crystal, symmetry, method, net spin moment [μB per atom]
B1 H6 P1, R3, r²SCAN+rVV10, 0.00